{"formula": "tetragonal SrGa4 (101)/chalcopyrite MgGeAs2 (110) junction, fit 2", "xc": "r²SCAN+rVV10", "shortest film–substrate distance [Å]": 2.71, "dipole potential step across the interface [eV]": -2.32}
{"formula": "face-centered cubic Al (100)/zircon-type ZrSiO4 (110) junction", "xc": "r²SCAN+rVV10", "shortest film–substrate distance [Å]": 1.82, "dipole potential step across the interface [eV]": 0.280}
{"formula": "orthorhombic PdSi (011)/hexagonal CaTa4O11 (11-22) junction", "xc": "r²SCAN+rVV10", "shortest film–substrate distance [Å]": 1.66, "dipole potential step across the interface [eV]": 1.11}
{"formula": "hexagonal TaB2 (0001)/wurtzite-kesterite Ag2ZnSiS4 (010) junction, fit 2", "xc": "r²SCAN+rVV10", "shortest film–substrate distance [Å]": 2.45, "dipole potential step across the interface [eV]": -0.00804}